First-principles data

RPBE gives a Ge_B center in a sheet of AlBN2 (1/8 substitution) an electron affinity χ of 2.58 eV.